First-principles data

| compound | space group | case | theory | result | measured |
|---|---|---|---|---|---|
| TiSn2O6 | P42/mnm | - | G0W0 with spin-orbit coupling | theoretical energy band gap 3.97 eV | - |
| orthorhombic HfSnS3 | Pnma, No. 62 | temperature: 300, carriers: holes, doping: 19 | AMSET, without screening, in r2SCAN with spin-orbit coupling | μh (AMSET, 300 K) 19 cm² V⁻¹ s⁻¹; S (AMSET, p = 10¹⁹ cm⁻³, T = 300 K) 270 μV K⁻¹; maximum p-type power factor at 300 K from AMSET 2.6 μW/(cm K²) | - |
| monoclinic Sc6Se2S3 | C2/m, No. 12 | - | r2SCAN | mean atomic volume 19.8 Å^3/atom | - |
| Hf6ON | R-3 | (01-12) surface | r2SCAN | specific surface energy 2.22 J/m2 | - |
| tetragonal Mg3MnO4 | I4/mmm, No. 139 | - | r2SCAN+U | shear elastic modulus 111 GPa; modulus of elasticity 271 GPa | - |
| NiAs-type titanium monoantimonide | - | - | r2SCAN+rVV10 | shear elastic modulus 48 GPa; modulus of elasticity 123 GPa | - |
| cubic BaSrHfNbO6 | F-43m, No. 216 | - | r2SCAN | enthalpy of formation -3.33 eV per atom | - |
| GaP (gallium phosphide) | - | - | HSE06 | theoretical energy band gap 2.26 eV | band gap = 2.35 eV |